Crystal & Symmetry & Theory & Result \\
\hline
Ta3P6TeO24 & R3 & r2SCAN & Δa/a_0 in percent at a ΔV/V_0 of 1% 0.22; axial strain ε_c (%) at a volume strain of 1% 0.57 \\
EuH2 (europium dihydride) & Pnma & r2SCAN & Δa/a_0 in percent at a ΔV/V_0 of 1% 0.41; percent change in lattice parameter b per 1% change in volume 0.31; axial strain ε_c (%) at a volume strain of 1% 0.28 \\
ZrRhGa & P-62m & r2SCAN & Δa/a_0 in percent at a ΔV/V_0 of 1% 0.23; axial strain ε_c (%) at a volume strain of 1% 0.55 \\
YAu & Cmcm & r2SCAN & Δa/a_0 in percent at a ΔV/V_0 of 1% 0.50; percent change in lattice parameter b per 1% change in volume 0.23; axial strain ε_c (%) at a volume strain of 1% 0.27 \\
Sr3Mn2FeO9 & P-3m1 & r2SCAN+U & Δa/a_0 in percent at a ΔV/V_0 of 1% 0.33; axial strain ε_c (%) at a volume strain of 1% 0.34 \\
CsAu3Se2 & P-3m1 & r2SCAN+rVV10 & Δa/a_0 in percent at a ΔV/V_0 of 1% 0.19; axial strain ε_c (%) at a volume strain of 1% 0.62 \\
Sr4V2O9 & P-3c1 & r2SCAN & Δa/a_0 in percent at a ΔV/V_0 of 1% 0.24; axial strain ε_c (%) at a volume strain of 1% 0.53 \\
BaNd2NiO5 & Immm & r2SCAN+U & Δa/a_0 in percent at a ΔV/V_0 of 1% 0.30; percent change in lattice parameter b per 1% change in volume 0.38; axial strain ε_c (%) at a volume strain of 1% 0.32 \\
NdZnPO & R-3m & r2SCAN & Δa/a_0 in percent at a ΔV/V_0 of 1% 0.31; axial strain ε_c (%) at a volume strain of 1% 0.38 \\
La3CrN5 & I4/mcm & r2SCAN & Δa/a_0 in percent at a ΔV/V_0 of 1% 0.39; axial strain ε_c (%) at a volume strain of 1% 0.22 \\
La2InO2 & I4/mmm & r2SCAN & Δa/a_0 in percent at a ΔV/V_0 of 1% 0.26; axial strain ε_c (%) at a volume strain of 1% 0.49 \\
TiW3 & Immm & r2SCAN & Δa/a_0 in percent at a ΔV/V_0 of 1% 0.30; percent change in lattice parameter b per 1% change in volume 0.31; axial strain ε_c (%) at a volume strain of 1% 0.39 \\
NdNi2Al3 & P6/mmm & r2SCAN & Δa/a_0 in percent at a ΔV/V_0 of 1% 0.37; axial strain ε_c (%) at a volume strain of 1% 0.27 \\
Mg6Sn2Si & Immm & r2SCAN & Δa/a_0 in percent at a ΔV/V_0 of 1% 0.34; percent change in lattice parameter b per 1% change in volume 0.32; axial strain ε_c (%) at a volume strain of 1% 0.33 \\
Sm2OSeF2 & P6_3/m & r2SCAN & Δa/a_0 in percent at a ΔV/V_0 of 1% 0.38; axial strain ε_c (%) at a volume strain of 1% 0.24 \\
Ba4LaTiNb3O15 & P3m1 & r2SCAN & Δa/a_0 in percent at a ΔV/V_0 of 1% 0.27; axial strain ε_c (%) at a volume strain of 1% 0.45 \\
SrZn2As2 & P-3m1 & r2SCAN & Δa/a_0 in percent at a ΔV/V_0 of 1% 0.32; axial strain ε_c (%) at a volume strain of 1% 0.36 \\
SrZnPF & P4/nmm & r2SCAN & Δa/a_0 in percent at a ΔV/V_0 of 1% 0.28; axial strain ε_c (%) at a volume strain of 1% 0.44 \\
La4Ni3O10 & I4/mmm & r2SCAN+U & Δa/a_0 in percent at a ΔV/V_0 of 1% 0.34; axial strain ε_c (%) at a volume strain of 1% 0.33 \\
La2W3O12 (lanthanum(III) tungstate) & C2/c & r2SCAN & Δa/a_0 in percent at a ΔV/V_0 of 1% 0.34; percent change in lattice parameter b per 1% change in volume 0.37; axial strain ε_c (%) at a volume strain of 1% 0.30 \\
SrPt2Sb2 & P4/nmm & r2SCAN & Δa/a_0 in percent at a ΔV/V_0 of 1% 0.40; axial strain ε_c (%) at a volume strain of 1% 0.20 \\
orthorhombic lanthanum orthochromite & - & r2SCAN+U & Δa/a_0 in percent at a ΔV/V_0 of 1% 0.41; percent change in lattice parameter b per 1% change in volume 0.35; axial strain ε_c (%) at a volume strain of 1% 0.25 \\
hR24-WB3 & R-3m & r2SCAN & Δa/a_0 in percent at a ΔV/V_0 of 1% 0.30; axial strain ε_c (%) at a volume strain of 1% 0.41 \\
NiNb2O6 (nickel(II) niobate) & P4_2/mnm & r2SCAN+U & Δa/a_0 in percent at a ΔV/V_0 of 1% 0.41; axial strain ε_c (%) at a volume strain of 1% 0.19 \\